Relaxed structures from a DFT study of the reaction Ti(N(CH3)2)2Cl2* + H* → Ti(N(CH3)2)Cl2* + HN(CH3)2* on Al-terminated Al3Ti(110) precovered with 17.1 H per nm²

They can include metastable forms and reference structures, such as a clean host or a free molecule. Learned potentials proposed many of the starting structures, and made any amorphous part.

A slab (Al66H24Ti18), relaxed in rev-vdW-DF2 with the first 48 atoms held:
108
Lattice="10.842 0 0 -2.7105 12.9145 0 0 0 25" pbc="T T F"
Al 1.355 2.152 6
Al 4.066 2.152 6
Al 6.776 2.152 6
Al 9.487 2.152 6
Al -1.355 6.457 6
Al 1.355 6.457 6
Al 4.066 6.457 6
Al 6.776 6.457 6
Al -1.355 10.762 6
Al 1.355 10.762 6
Al 4.066 10.762 6
Al 6.776 10.762 6
Al 0 0 7.355
Ti 2.711 0 7.355
Al 5.421 0 7.355
Ti 8.132 0 7.355
Ti 0 4.305 7.355
Al 2.71 4.305 7.355
Ti 5.421 4.305 7.355
Al 8.132 4.305 7.355
Al 0 8.61 7.355
Ti 2.711 8.61 7.355
Al 5.421 8.61 7.355
Ti 8.131 8.61 7.355
Al 1.355 2.152 8.71
Al 4.066 2.152 8.71
Al 6.776 2.152 8.71
Al 9.487 2.152 8.71
Al -1.355 6.457 8.71
Al 1.355 6.457 8.71
Al 4.066 6.457 8.71
Al 6.776 6.457 8.71
Al -1.355 10.762 8.71
Al 1.355 10.762 8.71
Al 4.066 10.762 8.71
Al 6.776 10.762 8.71
Ti 0 0 10.066
Al 2.711 0 10.066
Ti 5.421 0 10.066
Al 8.132 0 10.066
Al 0 4.305 10.066
Ti 2.71 4.305 10.066
Al 5.421 4.305 10.066
Ti 8.132 4.305 10.066
Ti 0 8.61 10.066
Al 2.711 8.61 10.066
Ti 5.421 8.61 10.066
Al 8.131 8.61 10.066
Al 6.756 6.484 11.315
Al 9.472 2.13 11.422
Al 1.346 2.164 11.447
Al 4.056 2.151 11.411
Al 1.332 6.441 11.356
Al 9.459 6.438 11.426
Al 4.049 6.454 11.364
Al 4.04 10.738 11.444
Al 6.74 10.747 11.418
Al -1.386 10.778 11.432
Al 1.33 10.783 11.423
Al 6.772 2.174 11.466
Al 5.345 0.04 12.622
Al 8.034 12.894 12.601
Al 2.702 4.433 12.734
Al 5.366 8.488 12.73
Ti 2.648 0.012 12.826
Al 8.137 4.519 12.804
Al -0.041 8.349 12.811
Ti 5.352 12.886 12.829
Ti 0.014 4.253 12.908
Ti 2.646 8.66 12.904
Ti 8.093 8.661 12.9
Ti 5.404 4.309 12.956
H 9.393 3.581 13.89
Al 6.753 6.51 13.887
H 1.197 9.325 13.901
H 1.207 0.157 14.006
H 3.977 3.611 13.961
Al 1.394 6.42 13.992
Al 3.975 6.536 14.002
H 3.915 12.534 13.97
H -1.397 9.16 14.084
Al 1.258 2.104 14.186
Al 6.67 2.088 14.202
Al 3.957 10.666 14.216
Al -1.423 10.922 14.214
Al 6.643 11.014 14.216
Al 3.894 1.83 14.264
Al 9.305 1.785 14.261
Al 9.483 6.454 14.309
H 7.165 9.38 14.308
Al 1.192 11.107 14.264
H 0.642 3.656 14.508
H 6.125 3.684 14.513
H 0.092 5.26 14.47
H 7.944 7.697 14.495
H 3.209 0.011 14.573
H 8.589 0.015 14.587
H 5.305 5.43 14.579
H 3.252 9.107 14.577
H -0.135 1.569 15.27
H 5.311 1.569 15.286
H 8.025 2.428 15.342
H 5.299 10.444 15.336
H 2.577 11.286 15.287
H 8.096 11.36 15.279
H 2.591 2.397 15.369
H -0.103 10.545 15.385
H 9.432 6.452 15.913
